* NH3/α-cristobalite SiO2(101) with 4.9 Cl nm⁻², molecular adsorbate, areal density 0.61 nm⁻²: HSE06-D3//r²SCAN+rVV10 (remark: not checked against measurements) E_slab+ads − E_slab − E_ads,free -0.26 eV
* clean ruthenium (0001) surface, reaction HfCpCl3 → C5H4Cl3Hf* + H* (by C-H scission; HfCpCl3 = trichloro(cyclopentadienyl)hafnium), simulation cell cross-section 1.01 nm²: r²SCAN+rVV10 (remark: not checked against measurements) annealed-surface reaction energy, separated reactants to adsorbed products -3.08 eV
* InGaZnO4 in the amorphous state, Zn atom (bonded to 4 O; 3.00 Å from the defect) at an O vacancy holding one H (charge +1; as H on metal; the missing O was bonded to 3 In and 1 Zn; nearest metals Zn at 2.1 Å, In at 2.1 Å, In at 2.6 Å, In at 2.8 Å and Ga at 3.0 Å): HSE06 on r²SCAN geometries (remark: such values missed their lab check; a learned potential made the glass; the structure isn't a minimum in HSE06) ⁶⁷Zn NMR quadrupolar coupling parameter C_Q -20.9 MHz
* hydroxylated wurtzite ZnO(0001), with 5.6 bridging OH per nm², reaction O-ZnEt* + N2O → O-Zn(OEt)* + N2 (oxidant's insertion; following O-H* + ZnEt2 → O-ZnEt* + C2H6; the grafted Zn is bonded to one O and one OH of the surface), 1.08 nm² cell: transition-state theory on r²SCAN+rVV10 (remark: not checked against measurements; a structure isn't fully relaxed; the polar slab has an unscreened field) log10 k (s⁻¹) for barrier crossing from the adsorbed state, 300 °C -0.4, log10 k (s⁻¹) for barrier crossing from the adsorbed state, 400 °C 1.6
* NaSi6 (Cmcm), r²SCAN geometry, a < b < c setting: LAK specific Sharvin conductance, (001) plane 0.277 ×10¹⁵ S/m², specific Sharvin conductance, (100) plane 0.451 ×10¹⁵ S/m², specific Sharvin conductance, (010) plane 0.169 ×10¹⁵ S/m², specific Sharvin conductance, (110) plane 0.430 ×10¹⁵ S/m², specific Sharvin conductance, (101) plane 0.442 ×10¹⁵ S/m², specific Sharvin conductance, (011) plane 0.211 ×10¹⁵ S/m²
* gaseous ZnCl(dmp)⁻, doublet, anion of: chloro(3-dimethylaminopropyl)zinc: ωB97X-D3(BJ) (remark: the ion is at best metastable) net atomic charge of zinc in the Hirshfeld scheme 0.00 e, net atomic charge of chlorine in the Hirshfeld scheme -0.52 e, Hirshfeld charge on the 3-dimethylaminopropyl ligand -0.48 e, Zn Hirshfeld spin population 0.71, Cl Hirshfeld spin population 0.06, Hirshfeld spin population on the 3-dimethylaminopropyl ligand 0.23
* the reaction CH4* → CH3* + H* on Mo(111): RPBE//rev-vdW-DF2 (remark: the reactant is unbound in this method, so this means little) barrier height from the adsorbed reactant to the transition state 0.77 eV
* amorphous Si42C10O64 cell representing H-free SiOC with 9 at.% C, one triplet O2 molecule, bottleneck of a single cell, ring of 6 Si + 1 C + 5 O, center 1.7 Å from nearest unperturbed host atom, min. contact O–O 2.31 Å: r²SCAN+rVV10 (remark: not checked against measurements; the glass is a bond-switching model; the search can miss sites where the gas takes an electron or reacts) Ea for permeation (highest transition state on the easiest route through the glass vs. the free gas) 2.12 eV, ETS − E_min for diffusion (TS: highest point of the easiest path through the glass, min: lowest-energy site) 2.45 eV, ΔZPE (permeation barrier) 0.07 eV